{"compound": "monoclinic Sn2Ba4SiGe9", "space_group": "Cm, #8", "method": "HSE06", "calculated bandgap energy [eV]": 0.00}
{"compound": "Ti12NiAl3", "space_group": "P4/mmm", "system": "Ge substituting for Al (site 2 of 2), 1 in 6", "method": "r²SCAN", "lattice constant a [Å]": 4.000, "length of lattice vector c [Å]": 16.06, "mean distance between the dopant and its 12 nearest neighbours [Å]": 2.834, "volume change per atom [%]": -0.531}
{"compound": "L10 IrNb", "system": "Mo replacing Nb, 1 in 16", "method": "PBEsol", "near-Fermi-level density of states (DOS, window half-width ≈ 0.4 eV) [states/eV per atom]": 0.798}
{"compound": "Y3Ga", "space_group": "Cmmm", "method": "HSE06", "calculated bandgap energy [eV]": 0.00}
{"compound": "tetragonal In3PtSc4", "space_group": "P4/mmm, #123", "method": "PBEsol", "lowest ω_opt(Γ) (< 0 if imaginary) [cm⁻¹]": 50.95}
{"compound": "Y2AsSb", "system": "(11-20) film, about 8 Å thick (on the ordered crystal's own axes)", "method": "PBEsol", "work function Φ [eV]": 3.83}
{"compound": "cubic InCuCoSc", "space_group": "F-43m, #216", "system": "neutral Cu vacancy, 32-atom cell, from the pure elements", "method": "MACE-MPA-0 (machine-learned potential)", "ΔE_f [eV]": 0.22}
{"compound": "MnZn6Ga6", "space_group": "C2/m", "method": "r²SCAN", "near-Fermi-level density of states (DOS, window half-width ≈ 0.4 eV) [states/eV per atom]": 0.350, "spin polarisation in the vicinity of the Fermi level [%]": -19.25, "largest local spin magnetic moment μ_spin [Bohr magnetons]": 3.369}
{"compound": "rhombohedral V3Zr3HfN7", "space_group": "R3m, #160", "method": "r²SCAN", "ΔH_f [eV/atom]": -1.53}
{"compound": "hexagonal TaMo2TiS8", "space_group": "P-6m2, #187", "method": "EV93", "near-Fermi-level density of states (DOS, window half-width ≈ 0.4 eV) [states/eV per atom]": 0.313}
{"compound": "(11-20) trigonal Zn2Cu2MgSr surface", "space_group": "P-3m1, #164", "system": "4.3 Å film", "method": "TM", "remark": "doubtful: it includes the strain energy of another functional's geometry", "surface formation energy [J m-2]": 1.15}
{"compound": "rhombohedral MoCr3Nb2", "space_group": "R-3m, #166", "method": "PBEsol", "ΔH_f [eV/atom]": 0.03}